Computed values

Q: What does r2SCAN+rVV10 give for a neutral Al atom on C's site in diamond(111) covered with H (0.88 nm² cell) (remark: this method missed its lab check)?
A: The segregation energy E(L1) − E(L8) is -3.31 eV, the energy of the substituent in layer 2 relative to layer 8 (negative if favourable) is -1.61 eV, the E_seg, L8 → L3 (negative if favorable) is -0.96 eV, the energy of segregation from the 8th to the 4th atomic layer (negative when favoured) is -0.09 eV and the segregation energy from the eighth atomic layer to the top atomic layer, with that site's H gone to the gas as ½ H2 (negative if favourable) is -1.34 eV.

Task: estimate the rev-vdW-DF2//r2SCAN+rVV10 result for a neutral N atom on As's site in adsorbate-free c(4×4)β GaAs(001) (1.28 nm² cell) (remark: r2SCAN+rVV10 missed its lab check).
Answer: segregation energy E(L1) − E(L8) 0.97 eV, segregation energy from the eighth atomic layer to the second atomic layer (a fourfold site next to two anions) (negative if favourable) 0.40 eV, segregation energy from the eighth atomic layer to the second atomic layer (a threefold site next to one anion) (negative if favourable) -0.06 eV, energy of segregation from the 8th to the 4th atomic layer (negative when favoured) -0.59 eV and 8th-to-6th-layer segregation energy (negative if favourable) 0.01 eV